First-principles data

crystal  symmetry  case  method  remark  result
K2CrH5  P4/mmm, no. 123  -  DFT (LDA)  not the ground state; doubtful: it includes the strain energy of another functional's geometry  formation energy -0.2 eV per atom
Al2Se5  C2/m  -2% uniaxial strain along [010]  HSE06+D3(BJ)  doubtful: the k-points may have missed a band edge, or a crossing of bands  calculated band gap 2.1 eV
Ba2SbH  P4/nmm, no. 129  -  DFT-PBEsol  -  mean electron effective mass 0.18 electron masses
In5GaP6  P31m, no. 157  -  DFT (LDA)  -  hole mass (harmonic mean over directions) 0.133 m_e
Ge3S4Se2  C2/m, no. 12  -  r2SCAN+D3(BJ)  -  formation energy -0.3 eV per atom
Li2MgZnAs2  P-4m2, no. 115  -  LC-ωPBE  -  calculated smallest direct gap 5.760 eV
Na2PtI6  R-3  -  HSE06+D3(BJ)  -  volume 33 Å³ per atom
LaZr3N4  Pm-3m  -  DFT-PBEsol  -  volume 13 Å³ per atom
LaInS2  R-3m  -  DFT-PBEsol  -  mean electron effective mass 1.28 electron masses
MgAgZn  Imma  -  DFT (r2SCAN)  -  electron-phonon coupling constant λ 0.320; electrons' mean free path at 300 K 16.91 nm
L12 TiCo3  -  +0.75% biaxial strain in the (001) plane  SOGGA  -  density of states within about 0.2 eV of the Fermi level 1.280 states/eV per atom; mean Fermi velocity 2.316 10⁵ m/s; spin polarisation near the Fermi level -49.17 %; largest spin moment on one atom 1.007 μB; energy relative to the unstrained cell 0.705 meV/atom; mean in-plane stress, positive in tension 1.821 GPa
BSeF  R3m, no. 160  -  r2SCAN+D3(BJ)  doubtful: two programs disagree under rev-vdW-DF2  mean lattice thermal conductivity at 300 K 16.97 W/(m K); lattice thermal conductivity across the c axis at 300 K 24.61 W/(m K); lattice thermal conductivity along the c axis at 300 K 1.691 W/(m K); mean lattice thermal conductivity at 300 K with a single isotope of each element 17.42 W/(m K)